La2 Li1 O6 Ru1 (#14), -2.25% isotropic strain within the (010) plane
functional: PET-OMat-S (machine-learned potential)
energy relative to the unstrained cell: 7.187 meV/atom
mean in-plane stress, positive in tension: -4.216 GPa

Hf1 Nb2 O8 Zr1 (#38), -1% isotropic strain within the (001) plane
functional: DFT-r2SCAN
energy relative to the unstrained cell: 4.378 meV/atom
mean in-plane stress, positive in tension: -6.295 GPa

Ge5 Si4 Sn1 (#160), +1% isotropic strain within the (112̄0) plane
functional: DFT-PBE
energy relative to the unstrained cell: 2.004 meV/atom
mean in-plane stress, positive in tension: 1.399 GPa

orthorhombic perovskite barium titanate, [010] axis strained uniaxially by -1.5%
functional: DFT-PBE
energy relative to the unstrained cell: 1.962 meV/atom
uniaxial stress, positive in tension: -2.808 GPa

Cu1 O2 Sn1, atomically thin sheet, +0.8% uniaxial strain along the shortest lattice vector
functional: PET-OMat-S (machine-learned potential)
energy relative to the unstrained cell: 0.333 meV/atom
uniaxial stress, positive in tension: 0.361 N/m

wurtzite GaN (P63mc), +1.8% shear strain between [0001] and [11-20]
functional: GFN1-xTB (tight binding)
energy relative to the unstrained cell: 0.555 meV/atom
shear stress: 0.760 GPa

greenockite (cadmium sulfide), shear strain of +2.25% between the [0001] and [11̄00] directions
functional: Stillinger-Weber (force field)
energy relative to the unstrained cell: 1.531 meV/atom
shear stress: 0.882 GPa

Ge1 Si1 (#166), -1% isotropic strain within the (0001) plane
functional: Tersoff (force field)
energy relative to the unstrained cell: 2.703 meV/atom
mean in-plane stress, positive in tension: -2.062 GPa

Mo3 Nb1 S8 (#44), +1% isotropic strain within the (001) plane
functional: PBE+D3(BJ)
energy relative to the unstrained cell: 1.265 meV/atom
mean in-plane stress, positive in tension: 1.376 GPa

Ti1 W1 (#65), shear strain of +1.2% between the [010] and [100] directions
functional: EAM (force field)
energy relative to the unstrained cell: 0.827 meV/atom
shear stress: 1.315 GPa

Al2 Ga1 P3 (#21), -2% isotropic strain within the (010) plane
functional: GFN1-xTB (tight binding)
energy relative to the unstrained cell: 5.826 meV/atom
mean in-plane stress, positive in tension: -2.226 GPa

Ge5 Si9 (#160), +0.5% isotropic strain within the (101̄0) plane
functional: DFT-PBEsol
energy relative to the unstrained cell: 0.562 meV/atom
mean in-plane stress, positive in tension: 0.888 GPa

inverse perovskite Sr₃SnO, [110] axis strained uniaxially by -3%
functional: PBE+D3(BJ)
energy relative to the unstrained cell: 7.472 meV/atom
uniaxial stress, positive in tension: -3.051 GPa

Ba1 O6 Pb1 Zr2 (#38), -2% isotropic strain within the (100) plane
functional: DFT-PBEsol
energy relative to the unstrained cell: 12.72 meV/atom
mean in-plane stress, positive in tension: -7.061 GPa

Mo3 N2 W1 (#12), +2% isotropic strain within the (010) plane
functional: SevenNet-l3i5 (machine-learned potential)
energy relative to the unstrained cell: 10.70 meV/atom
mean in-plane stress, positive in tension: 6.568 GPa

Ge1 Si2 (#8), [010] axis strained uniaxially by -2%
functional: GFN1-xTB (tight binding)
energy relative to the unstrained cell: 3.385 meV/atom
uniaxial stress, positive in tension: -2.413 GPa